DFT results

Ti₃Co₂Cu (#123), (110) surface plane, 6.3 Å film | SOGGA | calculated energy band gap 0.00 eV
Hf₂PtS₆ (#164) | DSH | calculated largest Eg near the Fermi energy 1.463 eV | calculated ε(lowest unoccupied) − ε(highest occupied) 1.463 eV
CoCu₃Al₄ (#123) | r2SCAN+rVV10 | N(E) within ~0.2 eV of EF 0.198 states/eV per atom | spin polarization around the Fermi energy 14.95 % | largest on-site spin moment 0.841 μ_B
BaPtGa2 (R-3m) | GGA-PBEsol | N(E) within ~0.4 eV of EF 0.677 states/eV per atom
TaWMo₂Co₁₂ (#187), substitutional niobium on the molybdenum site (NbMo), 1 in 6 | GGA-PBEsol | N(E) within ~0.4 eV of EF 0.906 states/eV per atom | spin polarization around the Fermi energy -1.63 % | net magnetic moment of the simulation cell (spin only) 4.27 μ_B | largest on-site spin moment 0.170 μ_B
PbSnS₂ (#12) | HISS | calculated smallest valence-to-conduction band gap at the same k-point 0.320 eV
Hg₃Zn₂Te₅ (#44), (100) surface plane, 4.5 Å film | HSE12 | electron affinity (EA) 3.16 eV
InGaO₃ II, substitutional tellurium on the gallium site (TeGa), 7.14% Te | HSE06 | calculated ε(lowest unoccupied) − ε(highest occupied) 0.000 eV